PBEsol ΔSCF on r²SCAN geometries gives a Ti atom (bonded to 5 N at 2.05 to 2.13 Å; 2.2 Å from the defect's centre; 2.0 Å into the electrode from the electrode's outer plane) at an N vacancy (4.3 Å into the electrode from the electrode's outer plane) in a stack of TiN(001)/a-HfO2/TiN(001) stack with 5.2 extra O atoms per nm² (remark: atoms' shifts narrowly missed their lab check; one small model of the interface; the stack has a lower, rebuilt form; includes a wider rearrangement of the stack) a Ti 2p core-level shift relative to the same atom in the defect-free structure of -0.45 eV, an initial-state contribution to the Ti 2p core-level shift relative to the same atom without the defect of -0.38 eV and a final-state term of ΔEB(Ti 2p) relative to the same atom in the defect-free model of -0.07 eV.